DFT results

When La10Dy2Al3Sn [P4/mmm, tetragonal] is calculated with r²SCAN, the formation enthalpy is -0.29 eV per atom.
We ran r2SCAN+rVV10 on Zr2AsS [R-3m, rhombohedral] and found that its formation enthalpy is -1.47 eV per atom.
When SnSbTe [P-3m1, trigonal] is calculated with r²SCAN, the formation enthalpy is -0.08 eV per atom.
We ran r²SCAN on Rb2LiAlF6 [Pmm2, orthorhombic] and found that its formation enthalpy is -3.44 eV per atom.
We ran r²SCAN on CaTiN2 [P4/nmm, tetragonal] and found that its formation enthalpy is -1.64 eV per atom.
We ran r2SCAN+rVV10 on SrAs [R-3m, rhombohedral] and found that its formation enthalpy is -1.25 eV per atom.
When Rb2Cu2GeS4 [C222, orthorhombic] is calculated with rev-vdW-DF2, the formation enthalpy is -0.70 eV per atom.
We ran r2SCAN+rVV10 on Li2MgSnTe4 [I-42m, tetragonal] and found that its formation enthalpy is -0.76 eV per atom.